DFT results

Formula	Space group	Method	Result
Zr3Sb	I-4, No. 82	GGA-PBEsol	mass density 7.33 g/cm3; electronic density of states at the Fermi level N(EF) 0.74 per eV per atom
XA-type Fe2CoSi	-	r²SCAN	mass density 7.65 g/cm3; energy relative to competing phases 8 meV/atom; atomisation energy per atom 5.00 eV/atom; electronic density of states at the Fermi level N(EF) 0.56 per eV per atom